Computed values

rev-vdW-DF2//r2SCAN+rVV10 gives the reaction SiMe3(NMe2) → C5H14NSi* + H* (by C-H scission; SiMe3(NMe2) = (dimethylamino)trimethylsilane) on bare Cu(110) surface (A = 1.08 nm² per cell) (remark: not checked against measurements) a reaction energy (from the separated reactants to the adsorbed products, with the surface annealed) of -0.79 eV.
r2SCAN meta-GGA predicts that an In atom (bonded to 5 O at 2.07 to 2.26 Å) in a-InGaZnO₄ (cooling rate 3 K/ps) (defect-free, melt-quenched sample 8) (remark: such values missed their lab check, which had only other elements; a learned potential made the glass; the sign means little, as η is near 1) has a quadrupole coupling C_Q of ¹¹⁵In of 151 MHz and a field-gradient asymmetry η of 0.94.
rev-vdW-DF2 gives Ti interstitial within a freestanding 2H-MoTe₂ monolayer (remark: not checked against measurements) a formation energy when neutral (from hcp Ti) of 0.59 eV.
r2SCAN+rVV10 gives the reaction O-H* + Hf(NEtMe)4 → O-Hf(NEtMe)3* + HNEtMe (first ligand exchange) on hydroxylated hexagonal La2O3(0001), with 10.0 OH per nm² (1.20 nm² cell) a length of the new Hf-O bond in the product of 2.19 Å.
HSE06-D3//r2SCAN+rVV10 predicts that atomic F adsorbed on α-quartz SiO2(0001) with 9.7 F per nm² (coverage 0.70 per nm²) (remark: not checked against measurements; a bond of the surface opens) has an adsorption energy (negative if bound) of -0.68 eV and an adsorption energy (against half a free F2 molecule) of 0.09 eV.
optB88-vdW//rev-vdW-DF2 predicts that the reaction Mo((CH3)3CN)2(N(CH3)2)2(g) + 8 CH3OH(g) → Mo(s) + 2 HN(CH3)2(g) + 8 HCHO(g) + N2(g) + 8 CH4(g) (remark: this method missed its lab check, putting depositions too far uphill) has an electronic reaction energy of 4.08 eV, a reaction free energy with each gas at 1 bar (200 °C) of -3.87 eV, a reaction free energy with each gas at 1 bar (300 °C) of -5.25 eV and a reaction free energy with each gas at 1 bar (400 °C) of -6.62 eV.
a collision-limit estimate on ωB97M(2)//PBE0-D3(BJ) gives the gas-phase reaction Cr(CO)5(NH3) → Cr(CO)5 + NH3 (remark: not checked against measurements) a log10 of an upper bound on the high-pressure rate constant in s⁻¹ (200 °C) of 3.1, a log10 of an upper bound on the high-pressure rate constant in s⁻¹ (300 °C) of 5.6 and a log10 of an upper bound on the high-pressure rate constant in s⁻¹ (400 °C) of 7.4.
r2SCAN meta-GGA predicts that Ptᵢ diffusion in tantalum disilicide [#180] (remark: not checked against measurements) has a migration barrier (along [100]) of 1.84 eV, a migration barrier (in all three dimensions) of 2.06 eV and a solution energy at the highest saddle (against bulk Pt) of 4.49 eV.
one-shot HSE06 on r2SCAN+rVV10 orbitals and geometries gives an unsupported (100) nanosheet comprising 8 cationic layers of t-ZrO₂ (P42/nmc) (indexed with a = 3.6 Å, b = 3.6 Å, c = 5.2 Å, coverage of 2 H₂O per 37 Å² on each surface) (remark: not checked against measurements; sensitive to the arrangement of H; the k-mesh can miss a band edge) an electron affinity (from the bulk band edge, mean of both faces) of 0.56 eV.
r2SCAN molecular dynamics gives the recoil ejection of Al from the surface of bare Al(111) surface (kick 25° from the outward normal at a random open azimuth to the Al atom, which has 9 Al-Al bonds to the surface and is outermost, 0.83 nm² cell at 0 K) (remark: not checked against measurements) an outward kinetic energy left to the Al once it has escaped (estimated after a recoil of 5.38 eV) of 0.21 eV and an outward kinetic energy left to the Al once it has escaped (estimated after a recoil of 6.813 eV) of 1.60 eV.
PBEsol ΔSCF on r2SCAN+rVV10 geometries gives a Xe atom (bonded to Hf of the surface) of reacted XeF2 (split into Xe (on Hf) and 2 × F (on Hf)) on HfO₂(-111) (monoclinic, hydroxylated, 2.3 terminal OH nm⁻² + 2.3 bridging OH nm⁻²) (θ = 0.76 nm⁻²) (remark: not checked against measurements; other products may be lower) a core-level Xe 3d5/2 binding-energy shift (relative to Xe bonded to 2 F in gaseous XeF2) of -3.86 eV.
DFT-LDA predicts that a (110) superlattice of rock-salt SrO and BaO (2 and 2 cation planes in turn, stress-free, space group Pmmn, pseudocubic axes a ≤ b, single domain at 0 K and fixed strain) (remark: not checked against measurements) has a permittivity between fields of ±1 MV/cm (normal to the layers) of 32.2, a polarization induced by 1 MV/cm (normal to the layers) of 2.76 μC/cm² and an energy density stored at 1 MV/cm (normal to the layers) of 1.38 J/cm³.